Calculations on adsorbed CHF<sub>3</sub> on hydroxylated bixbyite-type Y<sub>2</sub>O<sub>3</sub>(111), 3.1 bridging OH/nm² (non-dissociative adsorption, θ = 0.52 nm⁻²) with r²SCAN+rVV10 yield an adsorbate net charge from Bader analysis of -0.06 e and an adsorption-induced vacuum level shift of 0.24 eV.

Calculations on H2O adsorbed on bare Ni(111) (coverage 1.20 per nm², intact) with r²SCAN+rVV10 yield an adsorbate net charge from Bader analysis of 0.03 e, a work function change upon adsorption of -0.64 eV and an unsigned net spin moment of the adsorbate by Hirshfeld population analysis of 0.02 μ_B.